Simulation summary

1. Sn4SeS7 (#156): PBE+D3 elastic stiffness constant C13 13.49 GPa, elastic stiffness constant C33 26.01 GPa, elastic stiffness constant C44 9.77 GPa
2. WGeSi (I4mm): DFT (PBE) elastic stiffness constant C13 92.48 GPa, elastic stiffness constant C33 414.4 GPa, elastic stiffness constant C44 163.0 GPa
3. LaY (P-6m2): DFT (PBEsol) elastic stiffness constant C13 23.94 GPa, elastic stiffness constant C33 60.37 GPa, elastic stiffness constant C44 16.16 GPa
4. SnSi5C6 (P3m1): DFT (PBE) elastic stiffness constant C13 54.31 GPa, elastic stiffness constant C33 481.1 GPa, elastic stiffness constant C44 128.7 GPa
5. InGaSe2 (P63mc): PBE+D3(BJ) elastic stiffness constant C13 11.23 GPa, elastic stiffness constant C33 38.95 GPa, elastic stiffness constant C44 9.18 GPa, VRH Poisson's ratio 0.261
6. Mg4ZnO5 (#166): DFT (PBEsol) elastic stiffness constant C13 79.05 GPa, elastic stiffness constant C33 340.3 GPa, elastic stiffness constant C44 92.96 GPa
7. Sc2Ga3AlN6 (#156): DFT (PBEsol) elastic stiffness constant C13 96.57 GPa, elastic stiffness constant C33 480.2 GPa, elastic stiffness constant C44 111.2 GPa, VRH Poisson's ratio 0.253
8. Sc3InAlN5 (#160): DFT (PBEsol) elastic stiffness constant C13 99.72 GPa, elastic stiffness constant C33 439.0 GPa, elastic stiffness constant C44 127.5 GPa, VRH Poisson's ratio 0.230